GGA-PBEsol predicts that Hf2TiZr3N4 in Cm has a mean distance from Hf to its 3 nearest neighbours of 2.223 Å and a mean distance from Ti to its 3 nearest neighbours of 2.073 Å. r2SCAN meta-GGA predicts that ordered Hf2.5Zr0.5N2 in No. 6 has a mean distance from Hf to its 3 nearest neighbours of 2.270 Å and a mean distance from Zr to its 3 nearest neighbours of 2.331 Å. GGA-PBEsol predicts that HfZr2Ti5N4 in No. 38 has a mean distance from Hf to its 3 nearest neighbours of 2.200 Å.